Computed values

1. bare amorphous InGaZnO4, surface In atom (bonded to 4 O, and to F of the adsorbate; 4.1 Å below the adsorbate-free surface's top heavy atom) beside reacted HF (split into F (on In and Zn) and H (on O)), coverage 0.86 per nm²: PBEsol ΔSCF on r²SCAN+rVV10 geometries (remark: its lab check passed, but had no case like this; one small patch, and a learned potential made the glass; other products may be lower) core-level In 3d5/2 binding-energy shift (relative to the substrate's own line) 0.33 eV
2. dimerized Si(100) (2×1) with a monolayer of H, one on each dimer atom, In atom (in C2H6In; bonded to 2 C, and to Si of the surface) of the adsorbed product of the step Si-H* + InMe3 → Si-InMe2* + CH4, coverage 0.85 per nm²: PBEsol ΔSCF on r²SCAN+rVV10 geometries (remark: not checked against measurements; the product may have lower forms) core-level In 3d5/2 binding-energy shift (relative to In bonded to 3 C in gaseous InMe3) -1.28 eV
3. β-Si3N4 (0001) with surface densities of 6.0 nm⁻² for NH2 and 6.0 nm⁻² for NH, In atom (in C2H6In; bonded to 2 C, and to 2 N of the surface) of the adsorbed product of the step N-H* + InMe3 → N-InMe2* + CH4, coverage 0.67 per nm²: r²SCAN ΔSCF on r²SCAN+rVV10 geometries (remark: not checked against measurements; the product may have lower forms) core-level In 3d5/2 binding-energy shift (relative to In bonded to 3 C in gaseous InMe3) -2.76 eV, initial-state part of the In 3d5/2 shift (relative to In bonded to 3 C in gaseous InMe3) -1.40 eV, final-state (screening) part of the In 3d5/2 shift (relative to In bonded to 3 C in gaseous InMe3) -1.36 eV
4. clean (111) facet of bixbyite-structured In2O3, surface In atom (bonded to 6 O; 1.1 Å below the surface's top heavy atom; one of 3 alike): r²SCAN ΔSCF on r²SCAN+rVV10 geometries core-level In 3d5/2 binding-energy shift (relative to the substrate's own line) -0.18 eV, initial-state part of the In 3d5/2 shift (relative to the substrate's own line) -0.30 eV, final-state (screening) part of the In 3d5/2 shift (relative to the substrate's own line) 0.12 eV